DFT results

Within HSE06 on r²SCAN geometries, an In atom (neighbours O at 2.15, 2.15, 2.18, 2.18 and 2.39 Å; H at 1.96 Å; nearest metal Zn at 2.87 Å; 1.96 Å from the defect) at an O vacancy holding one H (charge 0; as H on metal; the missing O was bonded to 4 In; nearest metals In at 1.8 Å, In at 2.4 Å, In at 2.7 Å, In at 2.7 Å and Zn at 3.4 Å) in In-Zn-O in the amorphous phase (In:Zn at. ratio 5:1) (remark: not checked against measurements; a learned potential made the glass; it may ionize in a larger cell; this method's Ga and In couplings were 30 to 70% too small in two measured radicals; the isotropic part lacks core polarization; this form is never the stable one in HSE06) is found to have an isotropic ¹¹⁵In hyperfine coupling of 58.4 MHz, a principal ¹¹⁵In hyperfine value (smallest in size) of 51.9 MHz, a principal ¹¹⁵In hyperfine value (middle in size) of 52.8 MHz and a principal ¹¹⁵In hyperfine value (largest in size) of 70.6 MHz. A substitutional arsenic impurity at the oxygen site in alpha-aluminum oxide (neutral, 1 unpaired electron, 1e20 defects/cm³) was studied in PBEsol (partly with r²SCAN force constants) + T-matrix and Boltzmann transport (remark: the same calculation in r2SCAN missed its lab check; leaves out scattering by the defect's spin or reorientation), where its mean phonon-defect scattering rate from the mass change alone (2 THz) equals 0.45 ns⁻¹, its mean phonon-defect scattering rate from the mass change alone (3 THz) equals 3.2 ns⁻¹, its mean phonon-defect scattering rate from the mass change alone (4 THz) equals 19 ns⁻¹, its mean phonon-defect scattering rate from the mass change alone (6 THz) equals 120 ns⁻¹, its mean phonon-defect scattering rate from the mass change alone (8 THz) equals 63 ns⁻¹ and its mean phonon-defect scattering rate from the mass change alone (12 THz) equals 31 ns⁻¹. the reaction Mo((CH3)3CN)2(N(CH3)2)2* → Mo((CH3)3CN)2(N(CH3)2)* + N(CH3)2* on Mo(110) precovered with 9.1 CO per nm² (1.75 nm² cell) was studied in r²SCAN+rVV10//rev-vdW-DF2 (remark: the same calculation in rev-vdW-DF2 missed its lab check on clean surfaces' barriers), where its activation barrier from the adsorbed reactant equals 0.03 eV. Within PBE0-D4//rev-vdW-DF2, the direct conversion of solid ZnBr2 into ZnBr2 vapor (framework structure, space group I41/acd, 16 formula units per primitive cell) (remark: the same calculation in rev-vdW-DF2 missed its lab check on differences between like compounds) is found to have a static sublimation energy (no vibrations) of 146.6 kJ/mol, a sublimation enthalpy at 298 K of 143.1 kJ/mol and a D4 dispersion part of the static sublimation energy of 59.2 kJ/mol. A substitutional lanthanum impurity at the zirconium site in monoclinic zirconium dioxide (net spin 1 μB at charge 0 and 0 μB at charge -1) was studied in HISS (remark: the same atoms are lower as another defect; this method missed its lab check), where its transition level above valence band (0/-1) equals 1.19 eV and its transition level below conduction band (0/-1) equals 4.94 eV. Within r²SCAN molecular dynamics, one impact of a neutral 25 eV Xe atom on bare (111) face of Cu (incident along the normal, on a line that passes 0.71 Å from Cu at the top and 1.90 Å from Cu at the top, slab at 0 K, depths below the host's highest atom, negative above it) (remark: one trajectory, not a mean) is found to have a depth of the projectile (at 60 fs) of -1.11 Å, a depth of the projectile (at 100.9 fs) of -0.53 Å, a depth of the projectile (at 230.2 fs) of -1.05 Å, a depth of the projectile (at 334.4 fs) of -2.92 Å, a depth of the projectile (at 391.3 fs) of -4.21 Å and a depth of the projectile (at 478.9 fs) of -6.14 Å. A gain peak (mostly the antisymmetric deformation of CH3 bonded to O) in the infrared difference spectrum (after less before, reacting groups only, field normal to the surface, 20 cm-1 line width) of the step Si-H* + Hf(OMe)4 → Si-Hf(OMe)3* + MeOH on Si(100)-(2×1):H with one H bonded to each Si of every dimer (1.2 nm² cell) was studied in r²SCAN+rVV10 (remark: not checked against measurements; the product may have lower forms), where its infrared intensity gained (per cell, as that of one line of the same height) equals 12 km/mol. An O atom (bonded to 4 In; 3.51 Å from the defect) at an O vacancy holding two H (charge +2; as one H on metal and a hydroxyl; the missing O was bonded to 2 In and 2 Zn; nearest metals Zn at 2.2 Å, In at 2.2 Å, Zn at 2.3 Å, In at 2.6 Å and In at 2.9 Å) in amorphous In-Zn oxide (In:Zn = 2:1) was studied in DFT-r2SCAN (remark: not checked against measurements; a learned potential made the glass; includes a lasting rearrangement of the glass; without the cell's charged background, about 0.2 eV higher per unit of positive charge; with the core hole its sign may differ), where its initial-state O 1s binding-energy shift (relative to its element's mean in the defect-free film) equals 0.50 eV and its initial-state O 1s binding-energy shift (relative to the same atom without the defect) equals 0.05 eV. Within LAK on r²SCAN geometries, an O atom (bonded to 3 In; 3.21 Å from the defect) at an O vacancy (charge 0; the missing O was bonded to 3 In and 1 Ga; nearest metals In at 1.7 Å, In at 2.0 Å, Ga at 2.4 Å, In at 2.7 Å and In at 3.6 Å) in amorphous In-Ga oxide (In:Ga = 3:1) (remark: such values missed their lab check; a learned potential made the glass) is found to have a quadrupole coupling C_Q of ¹⁷O of 4.62 MHz. Within DFT (LDA), an anatase cell of 16 TiO2 units with 1 Y and 1 P occupying Ti positions (lowest arrangement found, stress-free) (remark: the same calculation in r2SCAN+rVV10 missed its lab check; the rutile cell can't hold a distortion that may lower it; these methods wrongly put other TiO2 phases below rutile) is found to have an energy relative to the rutile phase of -36.2 meV per formula unit. Ga on As's site next to N on As's site in zinc-blende GaAs [F-43m] (charge +1, spin 1/2, about C1 symmetry, nucleus: Ga with 3 Ga at 2.46 to 2.56 Å, part of the defect and with the most spin) was studied in r²SCAN on HSE06 geometries, where its net spin on the atom (in its Voronoi cell) equals 0.236 electrons. Within HSE06 on r²SCAN+rVV10 geometries, a monolayer of ZrSe2 atop a polar Al2Se3 monolayer isostructural with α-In2Se3 (1×1 on 1×1 cells, the polar layer strained to fit, the polar layer's dipole towards ZrSe2, which lies on its fourfold side) (remark: not checked against measurements) is found to have a valence band offset (ZrSe2's edge minus the polar layer's) of -0.863 eV, a valence band edge of ZrSe2 relative to the vacuum below the polar layer of -8.064 eV, a conduction band offset (ZrSe2's edge minus the polar layer's) of -2.097 eV and a conduction band edge of ZrSe2 relative to the vacuum below the polar layer of -6.872 eV. the gas-phase dissociative electron attachment e⁻ + Te(NH2)(NEt2) → Te(NH2) + NEt2⁻ was studied in ωB97M-V//ωB97X-D3(BJ) (remark: not checked against measurements), where its thermochemical threshold energy at 0 K equals 1.12 eV. The vacancy-carbon pair (Va_N–C_B) in hexagonal boron nitride (at the measured lattice, charge -2, atom: C with 2 B at 1.48 to 1.55 Å and 1 N at 1.85 Å, part of the defect) was studied in HSE06 ΔSCF on r²SCAN geometries (remark: such values missed their lab check), where its core-level C 1s binding-energy shift (relative to C on N's site at charge -1) equals 2.01 eV. A substitutional boron impurity at the phosphorus site in zincblende aluminium phosphide [F-43m, #216] (neutral, 2 unpaired electrons) was studied in DFT-PBEsol (remark: rough, as its electronic state depends on the k-points), where its on-site force constant of B (softest direction) equals 7.4 eV/Å², its on-site force constant of B (intermediate direction) equals 7.7 eV/Å² and its on-site force constant of B (stiffest direction) equals 12.5 eV/Å². Within RPBE//rev-vdW-DF2, the reaction CoH(PF3)2* → Co(PF3)2* + H* on Co/Si-terminated CoSi2(110) is found to have an activation barrier from the adsorbed reactant of 0.36 eV. an Ag atom dissolved interstitially in amorphous Si4O5N2 (Fermi level at mid-gap) was studied in DFT-r2SCAN (remark: not checked against measurements; a learned potential made the glass; charge or spin leaves the guest in some cells), where its most stable charge state equals 0.00 e. The reaction Si(acac)3* + Hacac(g) → Si(acac)4* + H* (on O) at a top Si atom (originally bonded to 4 O) on amorphous SiO2 containing 1.4 free OH per nm² (1.45 nm² cell) was studied in HSE06-D3(BJ)//r²SCAN+rVV10 (remark: not checked against measurements; a state may be metastable; another Si also takes a fifth neighbour, which the equation doesn't show; crowded by its periodic images; one patch of a glass that a learned potential made; the site is in a strained three-membered ring; the surface is metastable, as it has a lower form), where its reaction energy of the ligand's uptake equals -0.72 eV. Within DFT-r2SCAN, a Ga atom (bonded to 6 O at 1.89 to 2.25 Å) in a-Ga2O3 (defect-free, quenched sample 7) (remark: such values missed their lab check; a learned potential made the glass) is found to have a quadrupole coupling C_Q of ⁷¹Ga of -17.2 MHz and a field-gradient asymmetry η of 0.38. Within HSE06 on r²SCAN+rVV10 geometries, Pca2₁ HfO2 with 12.5% La on cation sites, compensated by vacancies on 3.12% of O sites ((001) film at 0% biaxial strain, one quasi-random Hf28La4O62 cell, uniform polarization reversal with oxygen crossing the cation planes, through Pbcm) (remark: includes an atom's hop to another site) is found to have a calculated band gap (at the transition state) of 4.60 eV. Within r²SCAN ΔSCF on HSE06 geometries, an O atom (bonded to 1 C at 1.44 Å and 1 Al at 1.74 Å with an angle of 139°; 2.5 Å from the defect's centre; 0.5 Å into the amorphous Al2O3 from the interface at the C face (000-1) of 4H-SiC) at an O vacancy (charge -2; 1.8 Å into the amorphous Al2O3 from the interface at the C face (000-1) of 4H-SiC) in a stack of Al2O3 layer on the 4H-SiC(0001) surface (remark: atoms' shifts narrowly missed their lab check; one small model of the interface) is found to have a core-level O 1s binding-energy shift (relative to the mean line inside the amorphous Al2O3 without the defect) of -1.29 eV. An O atom (bonded to 3 Ga at 1.85 to 1.96 Å) in Ga-Zn-O in the amorphous phase (Ga:Zn at. ratio 5:1) (defect-free, quenched sample 3) was studied in HSE06 on r²SCAN geometries (remark: such values missed their lab check; a learned potential made the glass), where its quadrupole coupling C_Q of ¹⁷O equals 6.38 MHz. The 108 O atoms in In-Ga-O in the amorphous phase (In:Ga at. ratio 1:5) (defect-free, quenched sample 7) was studied in DFT-r2SCAN (remark: such values missed their lab check; a learned potential made the glass), where its mean size of the quadrupole coupling C_Q of ¹⁷O (over all) equals 4.78 MHz, its mean size of the quadrupole coupling C_Q of ¹⁷O (over the 89 bonded to 3 metals) equals 5.18 MHz and its mean size of the quadrupole coupling C_Q of ¹⁷O (over the 19 bonded to 4 metals) equals 2.90 MHz. Within DFT-r2SCAN, an O atom (bonded to 3 Ga; 3.71 Å from the defect) at interstitial H (charge -1; as H on metal; nearest metals Ga at 1.7 Å, Ga at 1.8 Å, Zn at 2.7 Å, Zn at 3.0 Å and Ga at 3.1 Å) in amorphous Ga-Zn oxide (Ga:Zn = 2:1) (remark: such values missed their lab check; a learned potential made the glass; usually not the lowest form at this charge) is found to have a quadrupole coupling C_Q of ¹⁷O of 5.14 MHz and a field-gradient asymmetry η of 0.32. Within RPBE//rev-vdW-DF2, the reaction SiH3CH3* → CH3* + SiH3* on Si-terminated IrSi(011) (axes b < a < c) precovered with 8.9 CH3 per nm² (1.57 nm² cell) (remark: not checked against measurements; the layer rearranges into a lower form than its reference; the layer has a lower arrangement that the search missed) is found to have a reaction energy (each species adsorbed separately) of 1.64 eV. S_i diffusion in tetragonal molybdenum disilicide [I4/mmm, #139] (at the highest saddle for diffusion in three dimensions, S next to 4 Si and 4 Mo) was studied in DFT-r2SCAN, where its Bader charge of S equals -1.93 e and its Bader volume of S equals 16.6 Å³. A neutral O atom on P's site in H-covered InP(001)-2×2 (one H on each dimer, 1.39 nm² cell) was studied in r²SCAN+rVV10, where its mean length of the O atom's bonds to the host (in the third atomic layer) equals 2.25 Å, its mean length of the O atom's bonds to the host (in the fifth atomic layer) equals 2.29 Å, its mean length of the O atom's bonds to the host (in the seventh atomic layer) equals 2.28 Å and its mean length of the O atom's bonds to the host (in the ninth atomic layer) equals 2.29 Å. Within r²SCAN+rVV10, the polar Pca2₁ phase of HfO2 with 3.12 cat.% Al and H on 1.56% of anion sites (stress-free, one quasi-random Hf31AlO63H cell, uniform polarization reversal with the polar and spacer layers swapping roles) (remark: this method missed its lab check; another path to the same state is lower; real films switch at far lower fields) is found to have an intrinsic coercive field from the path's steepest slope (forward) of 17.0 MV/cm and an intrinsic coercive field from the path's steepest slope (backward) of 14.4 MV/cm. The band of the bend of NH bonded to three Al (the higher in wavenumber of 2 such; one mode per cell) at the reacting site after the step O-H* + HfCl4 → O-HfCl3* + HCl on AlN(10-10) with OH and H coadsorbed one per site on all first-layer Al and N atoms respectively (0.9 nm² cell) was studied in DFT-PBEsol (remark: not checked against measurements; the product may have lower forms; rough, from few k-points), where its infrared intensity (per cell, summed over both in-plane directions) equals 110 km/mol. Within rev-vdW-DF2, a 3-atom Pt cluster on bare rutile TiO2(110) (lowest form found, unreacted with the surface) (remark: the same calculation in r2SCAN+rVV10 missed its lab check; depends on the slab's thickness) is found to have a binding energy per atom against isolated adatoms (positive if bound) of 1.28 eV, an energy to detach one atom as an isolated adatom of 2.54 eV and an energy per atom relative to the bulk metal of 2.09 eV. gas-phase oxidative addition of NH3 at Ir(hfac)(CO)2 to form IrH(hfac)(NH2)(CO)2 (hfac: hexafluoroacetylacetonate) was studied in ωB97M-V//ωB97X-D3(BJ) (remark: this method missed its lab check on transition metals' reaction enthalpies), where its reaction enthalpy at 298 K equals 43.3 kJ/mol, its Gibbs energy of reaction at 100 °C and 1 bar equals 99.1 kJ/mol, its Gibbs energy of reaction at 200 °C and 1 bar equals 114.1 kJ/mol, its Gibbs energy of reaction at 300 °C and 1 bar equals 128.9 kJ/mol and its Gibbs energy of reaction at 400 °C and 1 bar equals 143.4 kJ/mol. A substitutional platinum impurity at the aluminum site in monoclinic Al3N4Y [Cm, #8] (an ordered alloy, on the 2a site with 4 N neighbours at a mean 1.95 Å) was studied in r²SCAN with HSE06 band edges, where its zero phonon line (hole capture at charge -1) equals 1.96 eV, its relaxation energy (hole capture at charge -1) equals 0.59 eV, its mean phonon energy (hole capture at charge -1) equals 47 meV, its classical barrier to nonradiative capture (hole capture at charge -1) equals 0.81 eV and its emission width at 300 K (hole capture at charge -1) equals 0.46 eV.